* monoclinic Bi1 Ga1 Ge3 Te6 [No. 8], neutral interstitial copper, 33-atom supercell: rVV10 density of states within about 0.4 eV of the Fermi energy 0.363 states/eV per atom
* tetragonal Fe7 Ni1 [No. 123]: DFT-PBEsol (remark: doubtful) density of states within about 0.4 eV of the Fermi energy 1.323 states/eV per atom, spin polarisation near the Fermi level 9.08 %, maximum site-projected spin moment 1.779 Bohr magnetons
* Sn5Ge3Si4 [Pm], Ga substituting for Si (next to 2 Ge and 2 Si), 1 in 8: DFT-r2SCAN density of states within about 0.4 eV of the Fermi energy 0.131 states/eV per atom
* Co2AlGe [P4/mmm]: DFT-HSE06 density of states within about 0.4 eV of the Fermi energy 0.236 states/eV per atom